Crystal  Symmetry  Case  Method  Remark  Result
single Mo adatom on Cu(111) with In in a quarter of its top layer  -  -  RPBE  the same calculation in r2SCAN+rVV10 missed its lab check on metal adatoms; functionals disagree on its spin; the added element's arrangement is assumed  Ead, free-atom reference (negative for exothermic adsorption) -2.384 eV
amorphous InGaZnO4 (cooled at 3 K/ps)  -  Zn atom (bonded to 4 O at 1.88 to 2.23 Å), defect-free, quenched sample 8  DFT (r2SCAN)  such values missed their lab check; a learned potential made the glass  ⁶⁷Zn quadrupole coupling constant (C_Q) 30.9 MHz; asymmetry ηQ of the quadrupole coupling tensor 0.67
insertion channel of the gas-phase SiCl2 + PtCl2(CO)2 reaction leading to Pt(SiCl3)Cl(CO)2  -  -  CCSD(T)//ωB97X-D3(BJ)  the same calculation in ωB97M-V missed its lab check on transition metals' reaction enthalpies  ΔHr(T = 298 K) -266.5 kJ/mol
In-Ga-Zn oxide (amorphous, 4:2:3 metal atomic ratio)  -  In atom (bonded to 6 O at 2.09 to 2.40 Å), defect-free quenched configuration #5  HSE06 on r2SCAN geometries  such values missed their lab check, which had only other elements; a learned potential made the glass  C_Q (e²qQ/h) of ¹¹⁵In 207 MHz
gas-phase reaction Al(CH3CH(CH2)CH3)2(acac) → Al(CH3C(O)CHC(CH2)O)(CH3CH(CH2)CH3) + CH3CH(CH3)CH3  -  acac: acetylacetonate  PBE0-D3(BJ)  the same calculation in ωB97M-V missed its lab check on main-group barriers  activation enthalpy at 298 K (one step) 209.5 kJ/mol; activation entropy ΔS‡ at 298 K, 1 bar, one step -22 J/(mol K)
In-Ga-Zn oxide (amorphous, 1:1:4 metal atomic ratio)  -  Zn atom (neighbours O at 1.94, 1.96 and 1.98 Å; H at 1.79 Å; nearest metal Zn at 2.81 Å; 1.79 Å from the defect) at interstitial H (charge 0; as H on metal; nearest metals Zn at 1.8 Å, Zn at 1.8 Å, Ga at 3.1 Å, In at 3.1 Å and Zn at 3.2 Å)  LAK on r2SCAN geometries  a learned potential made the glass; the structure isn't a minimum in HSE06; this form is never the stable one in HSE06  s-like net spin within the atom's PAW radius -0.008 electrons; p-orbital spin population in the atom's PAW sphere 0.006 electrons; d contribution to the atomic spin moment inside the PAW sphere 0.042 electrons
the gas-phase dissociation CH2=C=O → CHCO + H  -  parent molecule: ketene  ωB97M-V//ωB97X-D3(BJ)  not checked against measurements  0 K bond dissociation energy 4.51 eV
CaPdSn2  Cmcm  DFT-r2SCAN optimised structure, a0 < c0 < b0  r2SCAN+SOC + Boltzmann transport with a constant mean free path  not checked against measurements  orbital contribution to the transverse MR ratio (3-axis avg., B·λ = 100 T·nm) 1.7 %; orbital contribution to the transverse MR ratio (3-axis avg., B·λ = 1000 T·nm) 36 %; orbital Δρ/ρ (B ∥ I, three-axis average, Bℓ = 100 T nm) 0.58 %; orbital Δρ/ρ (B ∥ I, three-axis average, Bℓ = 1000 T nm) 14 %
wurtzite AlN in which Mg replaces 12.5% of the cations and 4.17% of the N sites are left vacant for charge compensation  -  zero stress, one Al42Mg6N46 special quasirandom structure (SQS), single-domain  DFT (LDA)  not checked against measurements  elastic tensor component C11 328 GPa; elastic tensor component C12 130 GPa; elastic tensor component C13 107 GPa; elastic tensor component C33 286 GPa; elastic tensor component C44 96 GPa
combined attack of HF(aq) and H3O⁺(aq) that cleaves the Si–N bond in silicon nitride modeled as the cluster Si(NH2)3-NHSi(OH)3  -  3 additional explicit water molecules, 1 M preassociated etchant, associative pathway  r2SCAN-D4/SMD//B3LYP-D4  this method missed its lab check; probably overstates the barrier, as another protonated group would leave first; another path, with a much lower barrier, may be taken instead; ωB97M-V's Si-N barriers are far below those from measured etch rates  free energy of activation ΔG_act (25 °C, max. rise from reactants or any prior minimum) 61.8 kJ/mol; log10(k_Eyring/s⁻¹) per bond at 25 °C with 1 mol/L pre-associated etchant 2.0
YPt2Si2  P4/nmm  r2SCAN-optimized geometry  PBEsol + Boltzmann transport with a constant relaxation time  the same calculation in r2SCAN missed its lab check on Hall coefficients for a constant mean free path  ordinary Hall effect (OHE) coefficient in a weak a-axis magnetic field at 295 K (negative for electrons) 1.16 ×10⁻¹⁰ m³/C; RH (ordinary, B → 0, B ∥ c, T = 295 K, negative if electron-like) 0.191 ×10⁻¹⁰ m³/C; directionally averaged low-field Hall coefficient R0 at T = 295 K 0.837 ×10⁻¹⁰ m³/C
dissociative electron ionisation of an isolated CF3CH=CF2 molecule into F⁺, neutral CF2CHCF2 and 2 outgoing electrons  -  parent molecule: 1,1,3,3,3-pentafluoropropene  CCSD(T)//ωB97X-D3(BJ)  -  thermodynamic energy threshold E_thr at 0 K 22.42 eV